DFT results

Within PBEsol, As2 Ga7 P2 Sb3 [R3m] (on the lattice of In7P2As2Sb3) is found to have a calculated energy gap of 0.00 eV.
SnMoSe4 [C2/m] was studied in r2SCAN+rVV10 (remark: doubtful: two programs disagree under rev-vdW-DF2), where its calculated energy gap equals 0.00 eV.
Within HSE12s, Co3Au3Sn2 [Pm] (-1% uniaxial strain along [010]) is found to have a calculated energy gap of 0.00 eV.
Within DSH, C18H12Br4 [P-1] (at 8 GPa) (remark: doubtful: the k-mesh, or the interpolation on it, may be too coarse) is found to have a calculated energy gap of 1.97 eV.